{"formula": "SrLaAuSTe2", "sg": "Cmcm", "case": "+0.8% biaxial strain in the (001) plane", "xc": "r2SCAN", "remark": "without LO-TO splitting", "highest zone-center phonon frequency [cm⁻¹]": 239}
{"formula": "bismuth oxyselenide (Bi2O2Se)", "sg": "No. 139", "case": "+0.5% strain applied along the [001] axis", "xc": "PBEsol", "mean transverse strain [%]": -0.086}
{"formula": "copper metasilicate (CuSiO3)", "sg": "No. 51", "case": "-1.5% strain applied along the [010] axis", "xc": "rVV10", "remark": "not the ground state", "largest spin moment on one atom [μB]": 0.664, "energy relative to the unstrained cell [meV/atom]": 2.699, "uniaxial stress, positive in tension [GPa]": -4.895}
{"formula": "ZnAuPd", "sg": "No. 107", "xc": "PBEsol", "lowest optical phonon at the zone centre (negative if imaginary) [cm⁻¹]": 97.55}
{"formula": "NaSbSe2", "sg": "No. 166", "case": "(11-20) biaxial strain, ε = -1.5%", "xc": "PBEsol", "remark": "without LO-TO splitting", "highest zone-center phonon frequency [cm⁻¹]": 192}
{"formula": "ordered La3P2Te0.5Se0.5", "sg": "No. 12", "xc": "PBEsol", "remark": "doubtful: it relaxed to a cell whose proportions differ from the given one's by over 8%", "volume [Å³ per atom]": 27.7}
{"formula": "ordered Si0.5Ge0.5", "sg": "No. 95", "case": "[001] axis strained by +2.4%, remaining dimensions unchanged", "xc": "r2SCAN", "energy relative to the unstrained cell [meV/atom]": 5.355, "uniaxial stress, positive in tension [GPa]": 3.484}
{"formula": "Ti2LiIO6", "sg": "No. 146", "xc": "LDA", "remark": "doubtful: it includes the strain energy of another functional's geometry", "formation energy [eV per atom]": -2.45}
{"formula": "4H-zinc sulphide", "case": "+1.2% strain applied along the [11-20] axis", "xc": "r2SCAN", "lattice constant a [Å]": 3.806, "lattice constant c [Å]": 12.44, "density [g/cm³]": 4.113, "mean distance to the nearest neighbour [Å]": 2.334, "shortest distance from S to its first shell of neighbours [Å]": 2.334, "longest distance from S to its first shell of neighbours [Å]": 2.341, "observed": "unstrained ZnS (4H, P63mc): a = 3.81, c = 12.46 Å; unstrained ZnS (phase not stated): density = 4.05 g/cm³"}
{"formula": "Al4CoRu2", "sg": "No. 166", "xc": "HSE06", "theoretical band gap [eV]": 0.00}
{"formula": "Ga2In2N3As", "sg": "No. 156", "xc": "HSE06", "theoretical band gap [eV]": 0.00}
{"formula": "AlTi2", "sg": "No. 194", "xc": "r2SCAN", "density [g/cm³]": 4.128, "mean distance to the nearest neighbour [Å]": 2.669, "lattice constant a [Å]": 4.543, "lattice constant c [Å]": 5.523, "mean distance from the Al site to its 11 nearest neighbours [Å]": 2.834}
{"formula": "MoTaS2Se2", "sg": "P-6m2", "xc": "rVV10", "volume [Å³ per atom]": 20.6}
{"formula": "BiAuSr2O6", "sg": "No. 12", "xc": "LDA", "volume [Å³ per atom]": 14.6}
{"formula": "ordered ZrHfSi0.25Ge0.75", "sg": "No. 107", "case": "fixed Zr4Ti4SiGe3 cell", "xc": "r2SCAN", "lowest optical phonon at the zone centre (negative if imaginary) [cm⁻¹]": 67.58}
{"formula": "ordered Mg0.5Cd0.5GeP2", "sg": "No. 82", "xc": "PBEsol", "remark": "doubtful", "mean electron effective mass [electron masses]": 0.19}